Calculated properties

[r²SCAN+rVV10] CdBr3Cl2 (P-1, triclinic): modulus of elasticity in shear = 7 GPa, E = 17 GPa
[r²SCAN] SnCo10Fe7Ge2 (I4/mmm, tetragonal): maximum local magnetic moment = 3.16 μ_B, magnetic polarization J = 1.83 T, Fermi-level spin polarization magnitude = 22 %, energy change from FM to the most stable non-FM ordering = 71 meV per magnetic atom
[r²SCAN] AlPO4 (I-43m, cubic): net magnetization = 0.00 Bohr magnetons per atom
[PBEsol+DMFT at 600 K] V8CuO20 (P-1, triclinic): DMFT magnetic-ion character of the band-edge states (lesser of the two edge values, 0 if there is no gap or a broad band defines it) = 0.00 %
[r²SCAN+rVV10] NiBSb2 (Cmmm, orthorhombic): cell volume per atom = 18.8 Å³/atom
[r²SCAN] Fe2AsSe3 (Pm, monoclinic): ρ = 7.12 g cm⁻³, ΔE vs. competing phases = 85 meV per atom, cohesive energy (E_coh) = 3.55 eV/atom, electronic DOS g(EF) = 0.06 per eV per atom
[r²SCAN] Ba2Li2Se3 (Pnma, orthorhombic), NSP calculation: E_form = -1.92 eV/atom
[r²SCAN] VGaO2 (R-3m, rhombohedral): maximum local magnetic moment = 1.34 μ_B, magnetic polarization J = 0.00 T, Fermi-level spin polarization magnitude = 0.00 %, energy change from FM to the most stable non-FM ordering = -26 meV per magnetic atom
[r²SCAN] Mg2O (Fd-3m): ρ = 2.67 g cm⁻³, ΔE vs. competing phases = 281 meV per atom, cohesive energy (E_coh) = 3.79 eV/atom, electronic DOS g(EF) = 0.03 per eV per atom
[r²SCAN+rVV10] O2Al2F8 (I4_1, tetragonal): calculated lowest direct bandgap = 3.21 eV
[r²SCAN] GaGe2Sb (R3m, rhombohedral): compression modulus = 59 GPa
[r²SCAN] Fe5SrP3 (Cmcm, orthorhombic): maximum local magnetic moment = 2.64 μ_B, magnetic polarization J = 0.00 T, Fermi-level spin polarization magnitude = 0.00 %, energy change from FM to the most stable non-FM ordering = -10 meV per magnetic atom